Simulation summary

KCu2Sb2 in #12 was studied in r2SCAN meta-GGA, where its volumetric mass density equals 5.94 g cm⁻³, its E_hull (compound itself excluded from the hull) equals 13 meV atom⁻¹, its cohesive energy per atom equals 2.97 eV per atom and its DOS at EF equals 0.26 per eV per atom. Within r2SCAN meta-GGA, Ba5Y3S8 in R-3m is found to have a volumetric mass density of 4.55 g cm⁻³, an E_hull (compound itself excluded from the hull) of 51 meV atom⁻¹, a cohesive energy per atom of 5.20 eV per atom and a DOS at EF of 0.34 per eV per atom. Within r2SCAN meta-GGA, HfRhGa in P-62m is found to have a volumetric mass density of 11.81 g cm⁻³, an E_hull (compound itself excluded from the hull) of -19 meV atom⁻¹, a cohesive energy per atom of 5.78 eV per atom and a DOS at EF of 0.69 per eV per atom. Within r2SCAN+rVV10, half-Heusler LaPdBi is found to have a volumetric mass density of 9.23 g cm⁻³, an E_hull (compound itself excluded from the hull) of -83 meV atom⁻¹ and a cohesive energy per atom of 4.83 eV per atom.